Calculated properties

When the reaction O-H* + CoCp(CO)2 → O-Co(CO)2* + CpH (CoCp(CO)2 = dicarbonyl(cyclopentadienyl)cobalt) on amorphous SiO2 surface bearing 4.1 OH groups per nm² (1.45 nm² cell, gas at 10 Pa) is calculated with transition-state theory on optB88-vdW//r2SCAN+rVV10 (remark: not checked against measurements; one patch of a glass that a learned potential made; other bonds change too; the slab has a lower form), the Arrhenius-form activation energy for release of the gaseous product from the surface at 250 °C is 0.61 eV and the decadic logarithm of the rate constant for release of the gaseous product from the surface in s⁻¹ at 250 °C is 10.3. When a Zn atom (neighbours O at 1.93, 1.94, 2.04 and 2.08 Å; nearest metal Zn at 2.90 Å; 2.61 Å from the defect) at interstitial H (charge +1; as a hydroxyl; nearest metals Zn at 2.3 Å, Ga at 2.5 Å, Zn at 2.6 Å, Ga at 2.7 Å and Zn at 3.4 Å) in InGaZnO4 in the amorphous phase is calculated with HSE06 on r2SCAN geometries (remark: such values missed their lab check; a learned potential made the glass), the nuclear quadrupole coupling constant C_Q of ⁶⁷Zn is -32.6 MHz and the EFG tensor asymmetry is 0.21.